At the PBEsol on HSE06 geometries level, Al_Y–O_i in cubic yttria (charge +1, spin 1/2, on the Y site with 6 O at a mean 2.28 Å, about C1 symmetry, nucleus: Y with 7 O at 2.23 to 2.51 Å, 2.25 Å from the atom with the most spin) (remark: this charge is never the stable one; the isotropic part lacks core polarization) shows an isotropic ⁸⁹Y hyperfine coupling a of 4.07 MHz and an axial ⁸⁹Y hyperfine coupling b (A∥ = a + 2b) of 0.20 MHz.